Computed values

[DFT-HSE06] Ga2Te5 (C2/m): theoretical monolayer energy gap = 1.53 eV
[DFT-HSE06] Br6Mg2V (P-31m, #162): theoretical monolayer energy gap = 4.52 eV
[DFT-HSE06] AsS4Y (P-1, #2): theoretical monolayer energy gap = 2.80 eV
[DFT-HSE06] Mn2O6Ti (C2/m, #12): theoretical monolayer energy gap = 3.84 eV